Simulation summary

| crystal | symmetry | case | functional | remark | surface energy [J/m2] | lab value |
|---|---|---|---|---|---|---|
| MnFe2Ni | P3m1 | (11-20) surface, 7.3 Å thick film | GGA-PBEsol | doubtful | 3.1 | - |
| TaPd8 | I4/mmm | (1 0 0) surface, 16.5 Å thick film | PET-MAD-S 1.6 (machine-learned potential) | - | 1.9 | - |
| Fe2Co2Al7 | C2/m | (010) surface, 7.4 Å film | EAM (force field) | - | 1.4 | - |
| ZrAg2In | Fm-3m | (1 1 0) surface, 4.7 Å thick film | HISS | doubtful: it includes the strain energy of another functional's geometry | 1.1 | - |
| BaMg3Ga2 | C2/m | (1 0 0) surface, 7.7 Å thick film | r²SCAN | - | 0.7 | - |
| Ti2NiAs | P21/m | (1 0 0) surface, 9.3 Å thick film | HSE | doubtful: it includes the strain energy of another functional's geometry | 1.9 | - |
| BaH2TeO2F4 | Pmn21 | (1 0 0) surface, 8.2 Å thick film | SevenNet-0 (machine-learned potential) | - | 0.2 | - |
| PtPd2Te6 | R-3 | (10-11) surface, 11.3 Å thick film | PET-MAD-S 1.6 (machine-learned potential) | - | 0.6 | - |
| Sc2Ni6B | Fm-3m | (1 1 1) surface, 4.3 Å thick film | HSE | doubtful: it includes the strain energy of another functional's geometry | 1.8 | - |
| MoCr | Fd-3m | (311) surface, 7.2 Å film | mBEEF | doubtful: it includes the strain energy of another functional's geometry | 3.3 | - |
| B2 VRu | Pm-3m | (110) surface, 8.4 Å film | HSE | doubtful: it includes the strain energy of another functional's geometry | 2.4 | - |
| HgTl2SnI4 | C2/m | (0 1 0) surface, 11.6 Å thick film | HSE | - | 0.1 | - |
| LaTiSb2 | P4/nmm | (101) surface, 11.9 Å film | HSEsol | doubtful: it includes the strain energy of another functional's geometry | 1.1 | - |
| CrRh5 | Cmmm | (0 1 0) surface, 11.2 Å thick film | r2SCAN+rVV10 | doubtful: it includes the strain energy of another functional's geometry | 2.8 | - |
| Ta5Mn4Fe | P4/mmm | (1 0 1) surface, 8.9 Å thick film | PET-OMat-S (machine-learned potential) | - | 3.1 | - |
| AuCu5Sn6 | R-3 | (11-20) surface, 10.8 Å thick film | r2SCAN+D3(BJ)-ATM+SOC | doubtful: it includes the strain energy of another functional's geometry | 1.0 | - |
| YMn2Ga4 | I4/mmm | (1 0 1) surface, 8.0 Å thick film | r²SCAN | - | 1.0 | - |
| Ti2Te3 | C2/m | (0 1 0) surface, 7.5 Å thick film | r²SCAN | - | 0.7 | - |
| PbTe2 | Pnnm | (0 0 1) surface, 7.1 Å thick film | SCAN | doubtful: it includes the strain energy of another functional's geometry | 0.3 | - |
| Au3Cu2 | I4/mmm | (1 1 0) surface, 4.0 Å thick film | WC | doubtful: it includes the strain energy of another functional's geometry | 1.7 | Cu0.4Au0.6 (alloy): mean surface energy 0.91 J/m² (1123 K) |
| molybdenum hemicarbide (Mo2C) | P-31m | (10-10) surface, 4.5 Å thick film | GGA-PBEsol | - | 3.4 | - |
| TiRu6Si5 | Cmmm | (0 1 0) surface, 6.2 Å thick film | GGA-PBEsol | - | 2.0 | - |
| TaCo5 | Cmmm | (1 0 0) surface, 5.3 Å thick film | EAM (force field) | - | 2.1 | - |
| Hf2AsP | R-3m | (10-10) surface, 6.4 Å thick film | LDA | doubtful: it includes the strain energy of another functional's geometry | 1.7 | - |
| AuAgCu2 | Pmmm | (1 1 0) surface, 8.8 Å thick film | rVV10 | doubtful: it includes the strain energy of another functional's geometry | 1.1 | - |
| Ba2MgAsSb | Cmc21 | (1 0 0) surface, 4.7 Å thick film | GGA-PBEsol | - | 0.6 | - |
| ZrCr6Ge6 | P6/mmm | (10-11) surface, 11.5 Å thick film | GGA-PBEsol | - | 2.0 | - |
| HfZr2NbN4 | R-3m | (11-20) surface, 6.4 Å thick film | r²SCAN | - | 2.7 | - |
| Ni5Si | Cmmm | (0 1 0) surface, 20.4 Å thick film | AM05 | doubtful: it includes the strain energy of another functional's geometry | 2.9 | - |
| gamma-zirconium monohydride | - | (1 0 1) surface, 5.4 Å thick film | PET-MAD-S 1.6 (machine-learned potential) | - | 1.6 | - |
| VW3Cr4 | P4/mmm | (1 1 0) surface, 6.3 Å thick film | HSEsol | doubtful: it includes the strain energy of another functional's geometry | 4.1 | - |
| Nb5Te4 | I4/m | (1 1 0) surface, 14.5 Å thick film | r2SCAN+SOC | doubtful: it includes the strain energy of another functional's geometry | 0.4 | - |